Computed values

A sheet of MoReS4 (space group Pm) (4 layers) was studied in PBE+D3(BJ), where its work function Φ equals 4.43 eV.